compound  system  method  remark  result
amorphous In-Zn mixed oxide with a molar In-to-Zn ratio of 2:1  In atom (neighbours O at 2.07, 2.12, 2.15 and 2.18 Å; H at 1.84 Å; nearest metal Zn at 3.23 Å; 1.84 Å from the defect) at an O vacancy holding two H (charge 0; as two H on metals; the missing O was bonded to 3 In and 1 Zn; nearest metals In at 2.0 Å, In at 2.1 Å, In at 2.4 Å, Zn at 2.7 Å and In at 3.3 Å)  r²SCAN  not checked against measurements; a learned potential made the glass; with the core hole its sign may differ  initial-state contribution to the In 1s binding energy shift from the average over In atoms in the defect-free film 0.23 eV; In 1s binding energy shift in the initial-state approximation, relative to the same atom without the defect 0.07 eV
SiH3CH3 adsorbed on Si-terminated NbSi2(10-12) precovered with 3.9 N(CH3)2 per nm²  1.53 nm² cell  rev-vdW-DF2  an adsorbed state may be short-lived  net Bader charge of the adsorbate 0.00 e; adsorption-induced work function shift Δφ 0.00 eV; highest harmonic vibrational frequency of the adsorbate 3025 1/cm